F-covered SiO2(0001) (α-quartz, 9.7 F/nm²), etch step (*O)2SiF2 + HF(g) + NH3(g) → (*O)SiF3 + *OH + NH3(g) (HF breaking the Si-O back bond, with NH3 as the proton's relay), 1.44 nm² slab model
functional: HSE06-D3(BJ)//r2SCAN+rVV10 with a CCSD(T) cluster correction
remark: not checked against measurements; a better way to the gas may need less
desorption energy of the gaseous product: 0.60 eV

monoclinic HfO2 (P21/c), Sc on Hf's site next to a vacancy of O, on the O site with 4 Hf neighbours at a mean 2.20 Å, net spin 1 μB at charge 0 and 0 μB at charge -1, in a metastable form at charge 0
functional: r2SCAN
remark: such barriers missed their lab check, and real ones can be far lower
classical capture barrier from the configuration-coordinate curves (electron capture at charge 0): 0.05 eV
Marcus capture barrier (electron capture at charge 0): 0.05 eV